First-principles data

Formula & System & Theory & Remark & Result \\
\hline
diamond-cubic germanium & vacancy (V_Ge), at the measured lattice, charge -2, spin 1, about C3v symmetry, nucleus: Ge with 4 Ge at 2.45 to 2.47 Å, 4.27 Å from the atom with the most spin, mean of 6 alike & hybrid DFT (HSE06) & the ground state is unsure; probably depends on the cell's size; sensitive to the k-mesh; the isotropic part lacks core polarization & isotropic ⁷³Ge hyperfine constant -3.55 MHz; b(⁷³Ge) (hyperfine tensor with A∥ = a + 2b) -1.10 MHz \\
an isolated pair of neutral Xe and Lu atoms & lowest electronic state found, spin-unrestricted & scalar-relativistic r2SCAN & - & mean-square total spin ⟨S²⟩ at a distance of 1.5 Å 3.76; mean-square total spin ⟨S²⟩ at a distance of 1.6 Å 0.76; mean-square total spin ⟨S²⟩ at a distance of 1.8 Å 0.77; mean-square total spin ⟨S²⟩ at a distance of 2 Å 0.80; mean-square total spin ⟨S²⟩ at a distance of 2.2 Å 0.99; mean-square total spin ⟨S²⟩ at a distance of 2.4 Å 0.96 \\
gas-phase dissociation Zn(Me-amd)2 → Zn(Me-amd) + Me-amd & Me-amd: N,N'-dimethylacetamidinato & ωB97M-V//ωB97X-D3(BJ) & not checked against measurements & bond dissociation energy (BDE) at 0 K 3.71 eV \\
gaseous SnCpMe3 & name: (cyclopentadienyl)trimethyltin & binary-encounter-Bethe (BEB) theory on Hartree-Fock orbitals with an ωB97M-V threshold & not checked against measurements & Maxwellian electron-impact ionization rate coefficient at Te = 2 eV 9.6e-16 m³/s; Maxwellian electron-impact ionization rate coefficient at Te = 3 eV 6.3e-15 m³/s; Maxwellian electron-impact ionization rate coefficient at Te = 5 eV 3.6e-14 m³/s; Maxwellian electron-impact ionization rate coefficient at Te = 10 eV 1.7e-13 m³/s \\
bare Ru(0001) & reaction Hf(NMe2)4 → Hf(NMe2)4* (between the inhibitors; Hf(NMe2)4 = tetrakis(dimethylamido)hafnium) at a full inhibitor layer of 1,2,4-triazole (bound by triazole → C2H3N3*; 3.8 per nm²), less one molecule per cell,, 1.57 nm² cell & optB88-vdW//r2SCAN+rVV10 & not checked against measurements; the inhibitors move aside, over an unknown barrier & reaction energy from the separated reactants to the adsorbed products -1.46 eV \\
zinc blende Al0.83Sc0.17N with Lu on 12.5% of the cation sites & stress-free, one quasi-random Al34Sc8Lu6N48 cell & r2SCAN+rVV10 & - & V per cation 23.38 Å³ \\
an extra Cd atom in amorphous Al2O3 & charge 0, mean over cells' lowest sites & DFT (r2SCAN) & this method missed its lab check; a learned potential made the glass & dNN of Cd 2.37 angstrom \\
chlorine transfer from adsorbed HfCl4 to the Si-terminated HfSi(210) surface (b < c < a setting) to form adsorbed HfCl3 & - & r2SCAN+rVV10//rev-vdW-DF2 & this method puts whole depositions too far uphill & ΔE of reaction with adsorbates at infinite separation 0.07 eV \\
reaction Mo((CH3)3CN)* → Mo(CH3C(CH2)(CH3)N)* + H* on Mo/Si-terminated tetragonal MoSi2(110) & - & harmonic transition-state theory on rev-vdW-DF2 & this method missed its lab check on barriers; the barrier may be too low, as DFT didn't follow the whole path & log10 k_fwd (s⁻¹) at 200 °C 0.4; log10 k_fwd (s⁻¹) at 300 °C 2.5; log10 k_fwd (s⁻¹) at 400 °C 4.0; log10(k_rev/s⁻¹) at 300 °C, per site at unit coverages 3.9 \\
the reaction AlH3(N(CH3)3)* → AlH2(N(CH3)3)* + H* on Al/Ni-terminated NiAl(110) precovered with 1.8 (Cp) per nm² & 1.64 nm² cell & RPBE//rev-vdW-DF2 & - & activation energy from the adsorbed reactant 0.16 eV; ETS − E(gas-phase reactant) -0.63 eV \\
Si(111), with one Cl on each top Si atom & etch step (*Si)2SiCl2 → the surface without it + SiCl2(g) (SiCl2 leaving; once the site has reacted with 1 Cl2), 1.15 nm² cell & r2SCAN+rVV10 & this method missed its lab check on desorption; an adsorbed atom starts beneath the surface; includes the strain of a crowded layer & ΔE to the separated products 0.47 eV \\
OSG (SiCOH) with one methyl group per Si atom (modeled as Si22C22O33H66) & one Xe atom, transition-state structure in one cell's limiting constriction, whose centre lies 1.88 Å from the nearest atom of the undistorted network, shortest contact 2.90 Å from guest Xe to host H & r2SCAN+rVV10 & the glass is a bond-switching model; what the saddle joins is unconfirmed; the barrier is only a lower bound for its path; one of the path's saddles is unconfirmed, so the barrier may be too low & Bader atomic charge Q(Xe) 0.03 e; maximum atomic displacement of the glass 2.98 angstrom; strain energy of the glass network 0.65 eV \\